Calculated properties

tetragonal Be<sub>8</sub>CoIrAl<sub>2</sub> (space group No. 115), 2 + 2 superlattice by DFT-HSE06 → median energy of optical excitations 3.650 eV
tetragonal AlAs (space group No. 136) by sX-LDA → median energy of optical excitations 4.825 eV
Mg2C (space group Fm-3m) by mBJ → median energy of optical excitations 5.150 eV
Ba2CPNI2 (space group Cm) by DFT-HSE06 → median energy of optical excitations 7.166 eV
TlAgS (space group P4/nmm) by HSE06+BSE → median energy of optical excitations 3.484 eV
monoclinic CaZnP (space group No. 12) by DFT-r2SCAN → median energy of optical excitations 3.725 eV
cubic ordered Mg<sub>0.75</sub>Zn<sub>0.25</sub>Se (space group No. 215) by evGW@r2SCAN → median energy of optical excitations 8.010 eV
tetragonal Ga<sub>2</sub>SSe<sub>2</sub> (space group No. 109) by RS-DDH → median energy of optical excitations 6.760 eV
cubic Zn<sub>2</sub>C (space group No. 225) by DFT (LDA) → median energy of optical excitations 3.425 eV
tetragonal SnSe<sub>2</sub> (space group No. 122) by MVS → median energy of optical excitations 5.670 eV
Mg3ZnSe2S2 (space group Cmm2), 1 + 1 superlattice by vdW-DF2 → median energy of optical excitations 5.896 eV
hexagonal KInO<sub>2</sub> (space group No. 194) by DFT-PBEsol → median energy of optical excitations 7.801 eV
monoclinic ordered Sc<sub>0.5</sub>Al<sub>0.25</sub>Ga<sub>0.25</sub>N (space group No. 6), 2 + 2 superlattice by DFT-PBEsol → median energy of optical excitations 6.124 eV
monoclinic CaCdP (space group No. 12) by DFT-r2SCAN → median energy of optical excitations 3.561 eV
ZrCuSiAs-type LaZnAsO by TASK → median energy of optical excitations 5.206 eV
cubic ordered Mg<sub>0.75</sub>Zn<sub>0.25</sub>S (space group No. 215) by mBJ → median energy of optical excitations 8.336 eV
orthorhombic PbSe<sub>2</sub> (space group No. 58) by DFT-HSE06 → median energy of optical excitations 4.292 eV
GeSe2 (space group P42/nmc) by TASK → median energy of optical excitations 5.912 eV
orthorhombic ordered MgSn<sub>0.5</sub>Ge<sub>0.5</sub>O<sub>3</sub> (space group No. 38), 2 + 2 superlattice by DFT-PBEsol → median energy of optical excitations 9.143 eV
monoclinic Ba<sub>2</sub>CPNIBr (space group No. 6), 2 + 2 superlattice by DFT-HSE06 → median energy of optical excitations 7.466 eV
monoclinic ordered Ti<sub>0.5</sub>Zr<sub>0.5</sub>S<sub>0.5</sub>Se<sub>1.5</sub> (space group No. 6) by r2SCAN+D3(BJ) → median energy of optical excitations 2.083 eV
rutile (TiO<sub>2</sub>) by DFT-PBEsol → median energy of optical excitations 4.666 eV
tetragonal MgZnC (space group No. 129), 1 + 1 superlattice by DFT-HSE06 → median energy of optical excitations 5.553 eV
monoclinic ordered GeS<sub>0.5</sub>Te<sub>0.5</sub> (space group No. 6) by DFT-HSE06 → median energy of optical excitations 3.006 eV